DFT results

1. (Sr, Zr) co-substituted perovskite CaTiO3 (1 Sr on Ca sites and 1 Zr on Ti sites per 8 formula units), one SQS realization, zero-stress geometry, s.g. P1, a ≤ b ≤ c in pseudocubic notation: DFT (PBEsol) (remark: not checked against measurements; the perovskite cell's tilts and polarity may come from its cation order) average cation–anion–cation bond angle between linked octahedra 153.8 degrees, greatest deviation of any interaxial angle from 90° 1.0 degrees
2. (Sr, Hf) co-substituted perovskite CaTiO3 (1 Sr on Ca sites and 1 Hf on Ti sites per 8 formula units), one SQS realization, zero-stress geometry, s.g. P1, a ≤ b ≤ c in pseudocubic notation: DFT (PBEsol) (remark: not checked against measurements; the perovskite cell's tilts and polarity may come from its cation order) average cation–anion–cation bond angle between linked octahedra 153.9 degrees, greatest deviation of any interaxial angle from 90° 1.0 degrees